Simulation summary

formula  space group  theory  site moments (Fe) [μB]
Fe2CaRbCl8  C2/m  r2SCAN+U+rVV10  3.72